Simulation summary

CuAs3O8 [C2/m], Hg substituting for Cu, 1 in 4 | rev-vdW-DF2 | theoretical ε(lowest unoccupied) − ε(highest occupied): 0.000 eV
Ga2Mg4N(110) surface [I4_1/amd], 4.5-Å-thick slab | r2SCAN meta-GGA | average nearest-neighbor distance: 2.201 Å | extent of the slab's atomic coordinates along the surface normal: 3.658 Å | shortest interatomic distance: 1.984 Å
NiOsY2Ge4 [Pm] | DFT (PBEsol) | near-Fermi-level density of states (DOS, window half-width ≈ 0.4 eV): 0.503 states/eV per atom
NiBaF6(11-20) surface [R-3m], 3.7-Å-thick slab | r2SCAN+rVV10 | theoretical bandgap: 2.07 eV
ordered Sc0.625In0.375N [P2/m], neutral Va_In defect (site 2 of 2), 32-atom cell, μi = μi(pure element) | rMS-RPBEl (remark: doubtful: it includes the strain energy of another functional's geometry) | formation enthalpy: 4.62 eV
Ti6C2N(100) surface [P4_2/mnm], 9.9-Å-thick slab | HSE12s (remark: doubtful: it includes the strain energy of another functional's geometry) | specific surface energy: 3.05 J/m^2
Yb2SnGe2 [P4/mbm], neutral Sn vacancy, 30-atom cell, from the pure elements | DFT (PBEsol) | formation enthalpy: 1.22 eV
AuSn2Bi [R-3m], (11-20) surface, 8.5 Å film | rMS-RPBEl | theoretical bandgap: 0.00 eV
AuPd6Sb2(010) surface [C2/m], 8.3-Å-thick slab | DFT (PBEsol) | near-Fermi-level density of states (DOS, window half-width ≈ 0.2 eV): 0.504 states/eV per atom
tetragonal Zn3P2, Se_Zn defect (site 3 of 3), on 1 of 24 sublattice sites | r2SCAN+SOC | energy of substitution: 1.54 eV
Mo5W2 [I4/mmm], neutral W_Mo defect (next to 8 W), tungsten-rich, 35 atoms/cell | DFT (PBEsol) | formation enthalpy: 0.02 eV
CrHf2N3(001) surface [Immm], 13.8-Å-thick slab | HSEsol (remark: doubtful: it includes the strain energy of another functional's geometry) | specific surface energy: 3.11 J/m^2